DFT results

* amorphous InGaZnO4 (cooled at 270 K/ps), O atom (bonded to 2 In and 1 Zn; to 2 In, 1 Ga and 1 Zn without the defect; 2.49 Å from the defect) at an O vacancy holding one H (charge +1; as H on metal; the missing O was bonded to 1 In and 2 Ga; nearest metals Ga at 1.8 Å, Ga at 2.0 Å, In at 2.5 Å, In at 3.2 Å and Zn at 3.2 Å): DFT-r2SCAN (remark: such values missed their lab check; a learned potential made the glass; includes a lasting rearrangement of the glass) ¹⁷O C_Q 5.86 MHz, EFG asymmetry parameter η 0.86